DFT results

Q: What does r²SCAN+rVV10 give for a short-circuited IrAl/PbZr₀.₅Ti₀.₅O₃/IrAl (001) heterostructure with Ir-terminated IrAl and with PbZr₀.₅Ti₀.₅O₃ in the tetragonal P4mm phase (17 cation planes thick, ending in (Zr,Ti)O2, ordered alloy, CsCl-type IrAl strained to fit the film, abrupt single-domain model, at the interface that the polarization points toward) (remark: not checked against measurements; the electrode is strained by up to 5.7%)?
A: The areal density of contacts from the film's Zr to the electrode's Ir is 12.6 per nm², the shortest length of contacts from the film's Zr to the electrode's Ir is 2.76 Å, the mean length of contacts from the film's Zr to the electrode's Ir is 2.76 Å, the areal density of contacts from the film's Zr to the electrode's Al is 3.1 per nm², the shortest length of contacts from the film's Zr to the electrode's Al is 3.35 Å and the mean length of contacts from the film's Zr to the electrode's Al is 3.35 Å.